Simulation summary

rutile TiO2, (101) film clamped to the lattice of IrO2, space group P21/c, the ideal rutile cell's axes by LDA (remark: the same calculation in r2SCAN+rVV10 missed its lab check; r2SCAN+rVV10 missed a lab check of how strain shifts anatase's soft mode; undoped rutile TiO2 comes out much too soft) → soft TO mode frequency for E ∥ a 126 cm-1, soft-mode wavenumber along b 155 cm-1, soft phonon frequency for polarization along c 126 cm-1, soft-mode dielectric strength normalised to the sum over all polar phonons (E ∥ a) 0.88, soft-mode fraction of the ionic dielectric tensor component ε_ion,bb 0.95, proportion of the ionic dielectric response along c arising from the soft phonon 0.15
perovskite LaAlO3, (001) film at -2% biaxial strain, space group I4/mcm, pseudocubic axes a ≤ b by PBEsol (remark: the same calculation in r2SCAN+rVV10 missed its lab check; r2SCAN+rVV10 missed a lab check of how strain shifts anatase's soft mode) → soft TO mode frequency for E ∥ a 189 cm-1, soft-mode wavenumber along b 189 cm-1, soft phonon frequency for polarization along c 190 cm-1, soft-mode dielectric strength normalised to the sum over all polar phonons (E ∥ a) 0.76, soft-mode fraction of the ionic dielectric tensor component ε_ion,bb 0.76, proportion of the ionic dielectric response along c arising from the soft phonon 0.76
rock-salt MgO, (001) film at +2% biaxial strain, space group I4/mmm, pseudocubic axes a ≤ b by r2SCAN+rVV10 (remark: this method missed its lab check; r2SCAN+rVV10 missed a lab check of how strain shifts anatase's soft mode) → soft TO mode frequency for E ∥ a 348 cm-1, soft-mode wavenumber along b 348 cm-1, soft phonon frequency for polarization along c 457 cm-1, soft-mode dielectric strength normalised to the sum over all polar phonons (E ∥ a) 1, soft-mode fraction of the ionic dielectric tensor component ε_ion,bb 1, proportion of the ionic dielectric response along c arising from the soft phonon 1
CaZrO₃ in its perovskite form, (001) film at -1% biaxial strain, space group P21/m, pseudocubic axes a ≤ b by PBEsol (remark: the same calculation in r2SCAN+rVV10 missed its lab check; r2SCAN+rVV10 missed a lab check of how strain shifts anatase's soft mode) → soft TO mode frequency for E ∥ a 189 cm-1, soft-mode wavenumber along b 84 cm-1, soft phonon frequency for polarization along c 117 cm-1, soft-mode dielectric strength normalised to the sum over all polar phonons (E ∥ a) 0.15, soft-mode fraction of the ionic dielectric tensor component ε_ion,bb 0.44, proportion of the ionic dielectric response along c arising from the soft phonon 0.19
rutile-structured TiO₂ with Ti-site co-substitution of 2 Sc and 1 W per 8-f.u. supercell, lowest arrangement found, stress-free, space group Imm2, the ideal rutile cell's axes a ≤ b by r2SCAN+rVV10 (remark: this method missed its lab check; the cell is polar, so this may be a frozen ferroelectric's response; undoped rutile TiO2 comes out much too soft) → soft TO mode frequency for E ∥ a 125 cm-1, soft-mode wavenumber along b 125 cm-1, soft phonon frequency for polarization along c 100 cm-1, soft-mode dielectric strength normalised to the sum over all polar phonons (E ∥ a) 0.14, soft-mode fraction of the ionic dielectric tensor component ε_ion,bb 0.14, proportion of the ionic dielectric response along c arising from the soft phonon 0.64
RP Sr₂TiO₄, (001) film at -0.5% biaxial strain, space group I4/mmm, the ideal Ruddlesden-Popper cell's axes a ≤ b by LDA (remark: the same calculation in r2SCAN+rVV10 missed its lab check; r2SCAN+rVV10 missed a lab check of how strain shifts anatase's soft mode) → soft TO mode frequency for E ∥ a 150 cm-1, soft-mode wavenumber along b 150 cm-1, soft phonon frequency for polarization along c 223 cm-1, soft-mode dielectric strength normalised to the sum over all polar phonons (E ∥ a) 0.63, soft-mode fraction of the ionic dielectric tensor component ε_ion,bb 0.63, proportion of the ionic dielectric response along c arising from the soft phonon 0.32
perovskite SrSnO3, (110) film at 0% biaxial strain, space group P-1, pseudocubic axes a ≤ b by PBEsol (remark: the same calculation in r2SCAN+rVV10 missed its lab check; functionals give different space groups; r2SCAN+rVV10 missed a lab check of how strain shifts anatase's soft mode) → soft TO mode frequency for E ∥ a 119 cm-1, soft-mode wavenumber along b 151 cm-1, soft phonon frequency for polarization along c 151 cm-1, soft-mode dielectric strength normalised to the sum over all polar phonons (E ∥ a) 0.13, soft-mode fraction of the ionic dielectric tensor component ε_ion,bb 0.11, proportion of the ionic dielectric response along c arising from the soft phonon 0.13
rutile TiO2 with 6 Hf for Ti in 8 formula units, one quasi-random cell, stress-free, space group Cm, the ideal rutile cell's axes a ≤ b by PBEsol (remark: the same calculation in r2SCAN+rVV10 missed its lab check; the cell is polar, so this may be a frozen ferroelectric's response; undoped rutile TiO2 comes out much too soft) → soft TO mode frequency for E ∥ a 163 cm-1, soft-mode wavenumber along b 163 cm-1, soft phonon frequency for polarization along c 251 cm-1, soft-mode dielectric strength normalised to the sum over all polar phonons (E ∥ a) 0.13, soft-mode fraction of the ionic dielectric tensor component ε_ion,bb 0.13, proportion of the ionic dielectric response along c arising from the soft phonon 0.31
rutile-type TiO₂ with 1 Si substituted for Ti per 8 formula units, (110) film clamped to the lattice of RuO2, space group P1, the ideal rutile cell's axes a ≤ b by PBEsol (remark: the same calculation in r2SCAN+rVV10 missed its lab check; for one orientation of the dopants; the cell is polar, so this may be a frozen ferroelectric's response; r2SCAN+rVV10 missed a lab check of how strain shifts anatase's soft mode; undoped rutile TiO2 comes out much too soft) → soft TO mode frequency for E ∥ a 72 cm-1, soft-mode wavenumber along b 27 cm-1, soft phonon frequency for polarization along c 27 cm-1, soft-mode dielectric strength normalised to the sum over all polar phonons (E ∥ a) 0.23, soft-mode fraction of the ionic dielectric tensor component ε_ion,bb 0.29, proportion of the ionic dielectric response along c arising from the soft phonon 0.12
TiO₂:La,H (rutile, 2 La_Ti + 2 H_i in 8 f.u.), lowest arrangement found, stress-free, space group P-1, the ideal rutile cell's axes a ≤ b by LDA (remark: the same calculation in r2SCAN+rVV10 missed its lab check; the rutile cell is probably only metastable; the rutile cell is partly reconstructed; functionals disagree on whether it's polar; undoped rutile TiO2 comes out much too soft) → soft TO mode frequency for E ∥ a 142 cm-1, soft-mode wavenumber along b 142 cm-1, soft phonon frequency for polarization along c 80 cm-1, soft-mode dielectric strength normalised to the sum over all polar phonons (E ∥ a) 0.26, soft-mode fraction of the ionic dielectric tensor component ε_ion,bb 0.31, proportion of the ionic dielectric response along c arising from the soft phonon 0.20
SrTiO₃ in its perovskite form, (001) film clamped to the lattice of SrMoO3, space group Ima2, pseudocubic axes a ≤ b by PBEsol (remark: the same calculation in r2SCAN+rVV10 missed its lab check; the cell is polar, so this may be a frozen ferroelectric's response; r2SCAN+rVV10 missed a lab check of how strain shifts anatase's soft mode; omits the quantum motion that keeps real SrTiO3 non-polar) → soft TO mode frequency for E ∥ a 45 cm-1, soft-mode wavenumber along b 45 cm-1, soft phonon frequency for polarization along c 58 cm-1, soft-mode dielectric strength normalised to the sum over all polar phonons (E ∥ a) 0.32, soft-mode fraction of the ionic dielectric tensor component ε_ion,bb 0.32, proportion of the ionic dielectric response along c arising from the soft phonon 0.20
perovskite-phase CaTiO₃ with Ga occupying 1 of the Ti sites and F occupying 1 of the O sites in 8 formula units, lowest arrangement found, stress-free, space group P1, pseudocubic axes a ≤ b ≤ c by LDA (remark: the same calculation in r2SCAN+rVV10 missed its lab check; functionals disagree on how polar it is; the cell is polar, so this may be a frozen ferroelectric's response) → soft TO mode frequency for E ∥ a 152 cm-1, soft-mode wavenumber along b 113 cm-1, soft phonon frequency for polarization along c 82 cm-1, soft-mode dielectric strength normalised to the sum over all polar phonons (E ∥ a) 0.18, soft-mode fraction of the ionic dielectric tensor component ε_ion,bb 0.47, proportion of the ionic dielectric response along c arising from the soft phonon 0.54
anatase TiO2 with 1 Y for Ti and 1 Cl for O in 16 formula units, lowest arrangement found, stress-free, space group Pm, the ideal anatase cell's axes a ≤ b by PBEsol (remark: the same calculation in r2SCAN+rVV10 missed its lab check; the cell is polar, so this may be a frozen ferroelectric's response) → soft TO mode frequency for E ∥ a 258 cm-1, soft-mode wavenumber along b 51 cm-1, soft phonon frequency for polarization along c 258 cm-1, soft-mode dielectric strength normalised to the sum over all polar phonons (E ∥ a) 0.23, soft-mode fraction of the ionic dielectric tensor component ε_ion,bb 0.29, proportion of the ionic dielectric response along c arising from the soft phonon 0.12
perovskite BaTiO₃ with 2 La substituting for Ba and 1 Ba vacancy per 8 formula units, lowest arrangement found, stress-free, space group Cm, pseudocubic axes a ≤ b ≤ c by PBEsol (remark: the same calculation in r2SCAN+rVV10 missed its lab check; functionals disagree on how polar it is; the cell is polar, so this may be a frozen ferroelectric's response) → soft TO mode frequency for E ∥ a 67 cm-1, soft-mode wavenumber along b 92 cm-1, soft phonon frequency for polarization along c 92 cm-1, soft-mode dielectric strength normalised to the sum over all polar phonons (E ∥ a) 0.37, soft-mode fraction of the ionic dielectric tensor component ε_ion,bb 0.10, proportion of the ionic dielectric response along c arising from the soft phonon 0.10
perovskite BaTiO3 with 1 Ba vacancy and 1 O vacancy in 8 formula units, lowest arrangement found, stress-free, space group Cm, pseudocubic axes a ≤ b ≤ c by LDA (remark: the same calculation in r2SCAN+rVV10 missed its lab check; the cell is polar, so this may be a frozen ferroelectric's response) → soft TO mode frequency for E ∥ a 68 cm-1, soft-mode wavenumber along b 68 cm-1, soft phonon frequency for polarization along c 161 cm-1, soft-mode dielectric strength normalised to the sum over all polar phonons (E ∥ a) 0.21, soft-mode fraction of the ionic dielectric tensor component ε_ion,bb 0.21, proportion of the ionic dielectric response along c arising from the soft phonon 0.12
rutile-type TiO₂–SiO₂ superlattice with (100) interfaces, 2 and 2 cation planes in turn, stress-free, space group Pmn21, the ideal rutile cell's axes by LDA (remark: the same calculation in r2SCAN+rVV10 missed its lab check; undoped rutile TiO2 comes out much too soft) → soft TO mode frequency for E ∥ a 302 cm-1, soft-mode wavenumber along b 274 cm-1, soft phonon frequency for polarization along c 150 cm-1, soft-mode dielectric strength normalised to the sum over all polar phonons (E ∥ a) 0.52, soft-mode fraction of the ionic dielectric tensor component ε_ion,bb 0.48, proportion of the ionic dielectric response along c arising from the soft phonon 0.63